First-principles data

Compound, Space group, System, Method, Result
orthorhombic Mg4La2RhAg, Amm2, "Y(La) center (13-fold site), on 1 of 8 sublattice sites", DFT-r2SCAN, a-axis length 8.241 Å; lattice parameter b 4.477 Å; lattice parameter c 10.40 Å; ⟨d⟩ from the doped site to its 13 NNs 3.398 Å; relative variation of the volume per atom -1.193 %
monoclinic ZrTi5C6, C2/m, -, DFT-r2SCAN, a-axis length 5.390 Å; lattice parameter b 9.336 Å; lattice parameter c 5.388 Å
alpha-silicon nitride, P31c, "Mn(Si) center (site 1 of 2), on 1 of 24 sublattice sites", DFT-HSE06, a-axis length 7.768 Å; lattice parameter c 5.630 Å; ⟨d⟩ from the doped site to its 4 NNs 1.848 Å; relative variation of the volume per atom 0.750 %
tetragonal MgPt2Ni, I4/mmm, -, DFT-r2SCAN, a-axis length 3.951 Å; lattice parameter c 7.299 Å; ρ 13.79 g/cm^3; mean distance to the closest neighbouring atom 2.689 Å; shortest interatomic contact 2.689 Å
triclinic Pb8Sn2Se5Te5, P1, "Br(Se) center (site 3 of 5), on 1 of 10 sublattice sites", DFT-PBEsol, a-axis length 4.467 Å; lattice parameter b 7.633 Å; lattice parameter c 18.13 Å; ⟨d⟩ from the doped site to its 6 NNs 3.217 Å; relative variation of the volume per atom 0.730 %
tetragonal ZnHfN2, I-42d, -, DFT-r2SCAN, a-axis length 4.701 Å; lattice parameter c 9.728 Å
La2Pd4Ge3Si, P-4m2, "In substituting for Pd (site 1 of 3), 1 in 16", DFT-r2SCAN, a-axis length 4.361 Å; lattice parameter c 10.19 Å; ⟨d⟩ from the doped site to its 4 NNs 2.710 Å; relative variation of the volume per atom 1.031 %
Sc3SiN, -, "thin film exposing the (100) face, ca. 9 Å thick, in the ordered crystal's own setting", DFT-PBEsol, a-axis length 4.337 Å; lattice parameter b 6.050 Å; mean distance to the closest neighbouring atom 2.250 Å; z_max − z_min of the atomic positions 8.323 Å